Calculated properties

* SrRhAs2 in Cmcm, No. 63: r2SCAN meta-GGA Rh–As nearest-neighbor distance 2.44 Å, Sr–As nearest-neighbor distance 3.26 Å
* ZrNi2Al5 in I4/mmm: r2SCAN meta-GGA Ni–Al nearest-neighbor distance 2.40 Å, Zr–Al nearest-neighbor distance 2.83 Å
* Cu6Al in R-3: r2SCAN meta-GGA shortest Cu–Cu bond length 2.45 Å, Cu–Al nearest-neighbor distance 2.52 Å
* Sc6Rh2In in Immm: r2SCAN meta-GGA Sc–Rh nearest-neighbor distance 2.55 Å, Sc–In nearest-neighbor distance 2.96 Å
* La2HfIn9 in P4/mmm, No. 123: r2SCAN meta-GGA Hf–In nearest-neighbor distance 3.16 Å, shortest In–In bond length 3.16 Å, La–In nearest-neighbor distance 3.31 Å
* ZrTa4Mn5 in P4/mmm, No. 123: r2SCAN meta-GGA Ta–Mn nearest-neighbor distance 2.60 Å, Zr–Mn nearest-neighbor distance 2.74 Å
* Ta3Fe8Pt in R3m, No. 160: r2SCAN meta-GGA shortest Fe–Fe bond length 2.38 Å, Ta–Fe nearest-neighbor distance 2.76 Å, Fe–Pt nearest-neighbor distance 2.81 Å
* ZrNbAg2Ge4 in P4mm, No. 99: r2SCAN meta-GGA shortest Ag–Ag bond length 2.68 Å, shortest Ge–Ge bond length 2.68 Å, Ag–Ge nearest-neighbor distance 2.74 Å, Nb–Ge nearest-neighbor distance 2.78 Å, Zr–Ge nearest-neighbor distance 2.79 Å
* Cs5IF4 in C2/m, No. 12: r2SCAN+rVV10 Cs–F nearest-neighbor distance 2.84 Å, Cs–I nearest-neighbor distance 3.82 Å
* Rb2NaEuCl6 in Fm-3m, No. 225: r2SCAN+rVV10 Eu–Cl nearest-neighbor distance 2.65 Å, Na–Cl nearest-neighbor distance 2.66 Å, Rb–Cl nearest-neighbor distance 3.76 Å
* Pt3In7 in Im-3m, No. 229: r2SCAN meta-GGA Pt–In nearest-neighbor distance 2.79 Å
* Mg2AgZn2 in C2/c, No. 15: r2SCAN meta-GGA shortest Zn–Zn bond length 2.59 Å, Ag–Zn nearest-neighbor distance 2.66 Å, Mg–Zn nearest-neighbor distance 2.80 Å
* Pd7P in Aea2, No. 41: r2SCAN meta-GGA Pd–P nearest-neighbor distance 2.29 Å
* C4H6ClN3Zn in P21/c, No. 14: r2SCAN+rVV10 C–H nearest-neighbor distance 1.09 Å, C–N nearest-neighbor distance 1.32 Å, Zn–N nearest-neighbor distance 2.00 Å, Zn–Cl nearest-neighbor distance 2.21 Å
* CsLaGe2O6 in C2/c: r2SCAN meta-GGA Ge–O nearest-neighbor distance 1.72 Å, La–O nearest-neighbor distance 2.35 Å, Cs–O nearest-neighbor distance 2.98 Å
* RbEuCl3 in R3c: r2SCAN+rVV10 Eu–Cl nearest-neighbor distance 2.82 Å, Rb–Cl nearest-neighbor distance 3.25 Å
* Au2InSn in Pmmn, No. 59: r2SCAN meta-GGA shortest Au–Au bond length 2.80 Å, Au–In nearest-neighbor distance 2.85 Å, Au–Sn nearest-neighbor distance 2.85 Å
* Ag3SeF8 in C222, No. 21: r2SCAN meta-GGA Se–F nearest-neighbor distance 1.93 Å, Ag–F nearest-neighbor distance 2.14 Å
* Sc2Hf2Al in Cmcm: r2SCAN meta-GGA shortest Hf–Hf bond length 3.06 Å, Hf–Al nearest-neighbor distance 3.07 Å, shortest Sc–Sc bond length 3.07 Å
* Sr2Pd6ZnAs in C2/m, No. 12: r2SCAN meta-GGA Pd–As nearest-neighbor distance 2.43 Å, Pd–Zn nearest-neighbor distance 2.52 Å, Sr–Pd nearest-neighbor distance 3.14 Å
* Ca2Ag3In5 in Cmc21, No. 36: r2SCAN meta-GGA Ag–In nearest-neighbor distance 2.79 Å, Ca–Ag nearest-neighbor distance 3.11 Å
* CuMnIrO6 in C2/c, No. 15: r2SCAN+U Mn–O nearest-neighbor distance 1.88 Å, Ir–O nearest-neighbor distance 1.91 Å, Cu–O nearest-neighbor distance 2.00 Å
* Y3ONTe2 in Pnma, No. 62: r2SCAN meta-GGA Y–N nearest-neighbor distance 2.13 Å, Y–O nearest-neighbor distance 2.20 Å, Y–Te nearest-neighbor distance 3.05 Å
* IrIn in C2/m, No. 12: r2SCAN meta-GGA Ir–In nearest-neighbor distance 2.68 Å, shortest Ir–Ir bond length 2.77 Å